Simulation summary

Compound & Symmetry & System & Method & Remark & Hole effective mass (harmonic mean over directions) [m0] \\
\hline
MgZnC2N4 & R-3m & 2 + 2 superlattice & HSE06 & doubtful & 1.698 \\